Computed values

Q: What does PET-OMat-S (machine-learned potential) give for TaMo7 (space group P4/mmm)?
A: The lowest zone-center optical phonon frequency (negative if imaginary) is 130.3 1/cm.

Q: What does PBEsol give for CaMg3Ta2N6 (space group P1) (on the lattice of CaMg3As2N6)?
A: The lowest zone-center optical phonon frequency (negative if imaginary) is 133.9 1/cm, the mean clamped-ion dielectric constant is 5.476 and the zero-frequency electronic refractive index (directional average) is 2.340.

Task: estimate the PBEsol result for Ba3Ti2O7 (space group Fmm2).
Answer: lowest zone-center optical phonon frequency (negative if imaginary) 76.39 1/cm, mean clamped-ion dielectric constant 5.502 and zero-frequency electronic refractive index (directional average) 2.346

Task: estimate the r²SCAN result for tetragonal Cu3AsS4.
Answer: lowest zone-center optical phonon frequency (negative if imaginary) 75.04 1/cm